{"formula": "(111) face of bare platinum", "case": "ordered monolayer of the amine C6H7N (R-NH2 → RNH2*, R = phenyl)", "xc": "rev-vdW-DF2", "remark": "this kind of calculation missed its lab check; at one density or more, not every molecule is bonded to the surface", "packing density with the lowest energy per molecule (out of 3.75, 4.28 and 5) [molecules/nm²]": 3.75}